Calculated properties

K2InSn2Cl7 (Imm2) by r²SCAN+rVV10 → average volume per atom 33.5 A^3/atom
Au₆Ba₁₂Ir (R3̄, no. 148) by DFT (r2SCAN) → average volume per atom 43.0 A^3/atom
Ti3CAs (Cmcm) by DFT (r2SCAN) → average volume per atom 13.7 A^3/atom
Ga2GeCl8 (C2/m) by r²SCAN+rVV10 → average volume per atom 26.9 A^3/atom